| Formula | System | Method | Remark | Elastic constant C44 [GPa] | Elastic constant C55 [GPa] | Elastic constant C66 [GPa] |
|---|---|---|---|---|---|---|
| polar Pca2₁ Hf₀.₅Zr₀.₅O₂ containing Ca on 3.12% of cation sites together with compensating O-site vacancies on 1.56% of O sites | (001) layer strained biaxially by -2%, random alloy modelled by a single Zr₁₆Hf₁₅CaO₆₃ SQS, no domain walls, long axis as 1 and polarization direction as 3, fluorite taken as the nonpolar reference | PBEsol | not checked against measurements | 84 | 89 | 129 |
| polar Pca2₁ HfO₂ containing Sr on 6.25% of cation sites together with compensating O-site vacancies on 3.12% of O sites | (111) layer strained biaxially by -2%, random alloy modelled by a single Hf₃₀Sr₂O₆₂ SQS, no domain walls, long axis as 1 and polarization direction as 3, fluorite taken as the nonpolar reference | PBEsol | not checked against measurements | 82 | 76 | 101 |